rev-vdW-DF2 gives the reaction ZrCl2* + H* → ZrCl* + HCl* on Si-terminated ZrSi2(021) (axes c < a < b) a Zr-Cl bond length in the transition state (breaking bond) of 3.50 Å, a forming Cl-H bond distance at the TS of 1.31 Å, an imaginary frequency of the transition state (magnitude, rigid slab) of 25 cm^-1, a net atomic Bader charges summed over the adsorbate in the transition state of 0.77 e and a zero-point energy contribution to the forward activation barrier of -0.01 eV.
PBE0-D3(BJ)//ωB97X-D3(BJ) gives the gas-phase dissociative ionization e⁻ + AlF3(py) → AlF3⁺ + pyridine + 2 e⁻ (py: pyridine) (remark: not checked against measurements) a reaction threshold energy from thermochemistry at 0 K of 15.83 eV.
PBE0-D3(BJ) on r2SCAN+rVV10 geometries predicts that one Ne atom in densified vitreous SiO2 (at one cell's lowest site, centred 3.02 Å from the nearest atom of the undisturbed glass, closest contacts Ne to O 3.03 Å and Ne to O 3.05 Å) (remark: not checked against measurements; the glass is a bond-switching model) has a solution energy E_sol (gas-phase reference, negative = bound) of -0.10 eV.
r2SCAN + harmonic transition-state theory gives a threefold-coordinated Si atom bonded to two Ge and one Si close to the interface between a HfO2/SiO2 bilayer and Si0.75Ge0.25(001) epitaxially strained to Si (0.6 Å into the Si0.75Ge0.25 from interface 4, the lower (001) face of Si0.75Ge0.25 against SiO2, total charge 0, reaction: Si• + H2O → Si-OH + H) (remark: one path at one site in one model; the released atom ends up bonded, not free; may include a change elsewhere in the stack; only H's modes are counted; no tunnelling; not checked against measurements) a ratio of forward rate constants for H and D, k_f(H)/k_f(D), at 125 °C of 6.9, a ratio of forward rate constants for H and D, k_f(H)/k_f(D), at 400 °C of 3.1, a reverse H/D kinetic isotope effect at 125 °C of 3.0 and a reverse H/D kinetic isotope effect at 400 °C of 2.0.